Simulation summary

a (010)-oriented Ru3TiP2 surface (#26) (6.8 Å slab) was studied in GGA-PBEsol, where its surface energy equals 2.5 J/m2. Within r²SCAN+SOC, a (010)-oriented WTi5Ge2Si2 surface (#65) (4.4 Å slab) (remark: doubtful: it includes the strain energy of another functional's geometry) is found to have a surface energy of 1.3 J/m2.